First-principles data

Compound  Space group  Functional  Result
Ag2HgSI2  Cmc21  r²SCAN+rVV10  pressure shift rate of the highest-frequency vibrational mode 1.4 cm-1/GPa; −d ln ω_max/d ln V 0.12; minimum mode Grüneisen parameter γ_min (ω ≥ 50 cm-1) -0.08; modulus of volume elasticity 30 GPa
BaZnP2O7  P-1  r2SCAN  pressure shift rate of the highest-frequency vibrational mode 3.8 cm-1/GPa; −d ln ω_max/d ln V 0.17; minimum mode Grüneisen parameter γ_min (ω ≥ 50 cm-1) 0.0; modulus of volume elasticity 55 GPa
Ce2MnN3  Immm  r2SCAN  pressure shift rate of the highest-frequency vibrational mode 7.6 cm-1/GPa; −d ln ω_max/d ln V 1.75; minimum mode Grüneisen parameter γ_min (ω ≥ 50 cm-1) 0.97; modulus of volume elasticity 156 GPa
Ti4Ni2O  Fd-3m  r2SCAN  pressure shift rate of the highest-frequency vibrational mode 6.9 cm-1/GPa; −d ln ω_max/d ln V 2.44; modulus of volume elasticity 170 GPa
famatinite (Cu3SbS4)  -  r2SCAN  pressure shift rate of the highest-frequency vibrational mode 7.3 cm-1/GPa; −d ln ω_max/d ln V 1.76; minimum mode Grüneisen parameter γ_min (ω ≥ 50 cm-1) -1.1; modulus of volume elasticity 77 GPa
L21 Co2TiSn  -  r2SCAN  pressure shift rate of the highest-frequency vibrational mode 3.0 cm-1/GPa; −d ln ω_max/d ln V 2.18; minimum mode Grüneisen parameter γ_min (ω ≥ 50 cm-1) 1.86; modulus of volume elasticity 171 GPa
K3GaO3  C2/m  r2SCAN  pressure shift rate of the highest-frequency vibrational mode 8.8 cm-1/GPa; −d ln ω_max/d ln V 0.58; minimum mode Grüneisen parameter γ_min (ω ≥ 50 cm-1) 0.3; modulus of volume elasticity 43 GPa
Ag2CdSiS4  Pmn21  r2SCAN  pressure shift rate of the highest-frequency vibrational mode 8.0 cm-1/GPa; −d ln ω_max/d ln V 0.93; minimum mode Grüneisen parameter γ_min (ω ≥ 50 cm-1) 0.2; modulus of volume elasticity 60 GPa